{"formula": "beta-CrPO4", "sg": "Cmcm", "case": "(112) surface, ending in O over O", "xc": "r²SCAN+U", "outer atoms move out from slab middle (O) [Å]": -0.27}